Simulation summary

compound & case & theory & remark & result \\
\hline
gas-phase reaction Mo(NH2)4 → Mo(NH2)3 + NH2 & - & PBE0-D3(BJ) & - & Mo-N bond distance to the departing ligand in the reactant complex 1.925 Å; summed Wiberg-Mayer bond order to the departing ligand 1.08; compliance-based force constant of the bond that breaks 348 N/m; QTAIM charge of the leaving ligand in the reactant -0.50 e; electronic bond dissociation energy without fragment relaxation 388 kJ/mol \\
hydroxylated ($\bar{1}$11) face of monoclinic-phase HfO$_2$ bearing 2.3 terminal and 2.3 bridging OH groups per square nanometer & Mg atom (bonded to 6 C, and to 2 O of the surface) of intact adsorbed MgCp2, coverage 0.76 per nm² & HSE06 ΔSCF on r2SCAN+rVV10 geometries & not checked against measurements; partly dissociated, with a bond stretched by over 18% & core-level Mg 2p3/2 binding-energy shift (relative to Mg bonded to 10 C in gaseous MgCp2) -1.20 eV \\